r2SCAN meta-GGA predicts that Ti2FeRh5B2 in P4/mbm (remark: the magnetic order is undecided) has a largest local moment of 3.35 μB, a net magnetization of 0.35 T, a modulus of the electron spin polarization P(EF) of 50 % and an energy advantage of parallel spin alignment over the best alternative arrangement of 7 meV per magnetic atom. In experiments on it, the saturation moment per atom is 0.23 μB (5 K, at 7 T).
r2SCAN+rVV10 predicts that BaCuTeF in P4/nmm has a mean atomic volume of 22.5 Å³/atom.